DFT results

- beta-Si3N4 (P63/m, no. 176), Pd on the Si site (PdSi), spin-polarized, total moment 2 μB at charge state 0 and 3 μB at charge state -1: DFT-r2SCAN (remark: the spin is unsure; a lower electronic state was found; such energies were too low in their lab check) vertical PL energy, conduction band electron captured by the defect at q = 0 3.19 eV, vertical defect-to-conduction-band transition energy, initial charge -1 4.49 eV, vertical optical emission energy, defect to valence band, charge -1 before capture 0.50 eV, vertical photoionization energy for hole emission from charge state 0 1.80 eV
- zinc-blende SiGe (F-43m), interstitial vanadium (V, which isn't a vacancy), an ordered alloy, net spin 3 μB at charge +2 and 4 μB at charge +1: DFT-r2SCAN (remark: such energies were too low in their lab check) vertical PL energy, conduction band electron captured by the defect at q = +2 0.51 eV, vertical defect-to-conduction-band transition energy, initial charge +1 0.54 eV, vertical optical emission energy, defect to valence band, charge +1 before capture 0.23 eV, vertical photoionization energy for hole emission from charge state +2 0.26 eV
- alpha-quartz SiO2 (P3221), S on O's site next to a vacancy of O, net spin 1 μB at charge +1 and 0 μB at charge 0, in a metastable form at charge 0: DD-r2SCAN (remark: one charge is never the lowest (negative U); such values missed their lab check) vertical PL energy, conduction band electron captured by the defect at q = +1 2.24 eV, vertical defect-to-conduction-band transition energy, initial charge 0 5.31 eV, vertical optical emission energy, defect to valence band, charge 0 before capture 5.27 eV, vertical photoionization energy for hole emission from charge state +1 8.34 eV
- monoclinic HfO2 (P21/c), interstitial N, net spin 1 μB at charge +2 and 0 μB at charge +1: DD-r2SCAN (remark: the host also self-traps holes; such values missed their lab check) vertical optical emission energy, defect to valence band, charge +1 before capture 0.58 eV, vertical photoionization energy for hole emission from charge state +2 4.62 eV